Calculated properties

Calculations on CoNiLiS4 (space group Imma) (no spin) with r²SCAN yield a formation energy from the elements of -0.65 eV/atom.
Calculations on CuMgInTe3 (space group P-4) with HSE yield a calculated energy band gap of 1.38 eV.
With r2SCAN+rVV10, we obtain for the Ta3LiO8(001) surface (space group P21/c) a χ (semilocal DFT) of 5.24 eV and a semilocal ionisation potential IP = E_vac − EV of 9.42 eV.
Calculations on the CdSbP(110) surface (space group I212121) with HSE06, as a correction to r2SCAN+rVV10 yield a HSE06 ionisation potential (IP) of 4.19 eV and a hybrid-functional (HSE06) electron affinity at the most stable facet of 3.70 eV.
Calculations on NbRuO4 (space group C2/m) with r²SCAN (remark: the magnetic order is undecided) yield a magnetic moment of 0.17 Bohr magnetons per atom.
Calculations on InHgCuTe3 (space group I-42d) with derived from HSE06, and from the study of doping limits (r2SCAN+rVV10, against HSE06's band edges) yield a separation of the n-type and p-type Fermi-level pinning energies of 0.45 eV.
With r²SCAN, we obtain for TaLi7O6 (space group R3) a modulus of rigidity of 64 GPa and an elastic modulus of 160 GPa.
Calculations on a neutral Hf vacancy in ScHfRh2 (space group Fm-3m) (Hf-rich) with r²SCAN yield an E_f of 1.82 eV.